First-principles data

pyrite-type magnesium ditelluride
functional: r2SCAN meta-GGA
formation energy from the elements: -0.71 eV per atom

HgWI6 (space group P-1)
functional: HSE06+D3
formation energy from the elements: -0.14 eV per atom

Mg3TcRuIn5 (space group Cmcm), nonmagnetic calculation
functional: r2SCAN meta-GGA
formation energy from the elements: -0.13 eV per atom

vanadium pentoxide (space group C2/m)
functional: r2SCAN meta-GGA
formation energy from the elements: -2.44 eV per atom
observed: V2O5 (orthorhombic, Pmmn): formation enthalpy = -1551 kJ/mol (298 K)

CrRu3 (space group P63/mmc)
functional: r2SCAN meta-GGA
formation energy from the elements: 0.04 eV per atom

Ti6VO12 (space group P1)
functional: HSE06 hybrid DFT
formation energy from the elements: -3.07 eV per atom

Hg2MnF6 (space group C2/m)
functional: r2SCAN+U+rVV10
formation energy from the elements: -1.98 eV per atom

WTcO4 (space group I41md)
functional: r2SCAN meta-GGA
formation energy from the elements: -1.93 eV per atom

LaFeZn2Ga4 (space group P-4m2)
functional: DFT (PBEsol)
formation energy from the elements: -0.29 eV per atom

V2AuGe (space group P-1)
functional: r2SCAN meta-GGA
formation energy from the elements: -0.28 eV per atom

MgSi2Se5 (space group I-4m2)
functional: r2SCAN+rVV10
formation energy from the elements: -0.61 eV per atom

MgZrAs2Se6 (space group Pc)
functional: r2SCAN+rVV10
formation energy from the elements: -0.80 eV per atom

MgCoCu (space group P-4m2)
functional: r2SCAN meta-GGA
formation energy from the elements: -0.01 eV per atom

Cs8Ga7TcO16(OH)4 (space group P1)
functional: r2SCAN+rVV10
formation energy from the elements: -1.88 eV per atom

YAu3O6 (space group P2/m)
functional: r2SCAN meta-GGA
formation energy from the elements: -1.06 eV per atom

HfAuGa (space group F-43m)
functional: r2SCAN meta-GGA
formation energy from the elements: -0.58 eV per atom

FeMoF6 (space group P2/c)
functional: r2SCAN+U
formation energy from the elements: -2.69 eV per atom

Zr2Te3F2 (space group P-1)
functional: r2SCAN+rVV10
formation energy from the elements: -2.10 eV per atom

Li2FeF4 (space group P42/mnm)
functional: r2SCAN+U
formation energy from the elements: -2.78 eV per atom

Fe3InRh2O9 (space group R-3c)
functional: r2SCAN+U
formation energy from the elements: -1.47 eV per atom

Mn7As3 (space group C2/m)
functional: r2SCAN+rVV10
formation energy from the elements: -0.22 eV per atom

CaIn2TiO6 (space group P42/mnm)
functional: r2SCAN meta-GGA
formation energy from the elements: -2.40 eV per atom

Ba2RuO3N (space group Immm)
functional: r2SCAN meta-GGA
formation energy from the elements: -1.84 eV per atom

Zn2Nb2Se5 (space group P3m1)
functional: r2SCAN+rVV10
formation energy from the elements: -0.72 eV per atom

Rb5K4Pt2C4I5 (space group C2)
functional: r2SCAN+rVV10
formation energy from the elements: -0.88 eV per atom

Heusler Co2ZrSn
functional: DFT (PBEsol)
formation energy from the elements: -0.42 eV per atom

Co2Sb2Se5 (space group Pmn21)
functional: r2SCAN+rVV10
formation energy from the elements: -0.29 eV per atom

CuSc3O6 (space group Cmmm)
functional: r2SCAN meta-GGA
formation energy from the elements: -3.01 eV per atom

ordered Ta0.5Nb0.5Ir4 (space group Amm2)
functional: revTPSS
formation energy from the elements: -0.50 eV per atom

Fe6Zn (space group C2/m)
functional: r2SCAN meta-GGA
formation energy from the elements: 0.01 eV per atom

Ni2SnO4 (space group Fd-3m)
functional: r2SCAN meta-GGA
formation energy from the elements: -1.40 eV per atom

Al3PS6 (space group P31m)
functional: r2SCAN+rVV10
formation energy from the elements: -0.95 eV per atom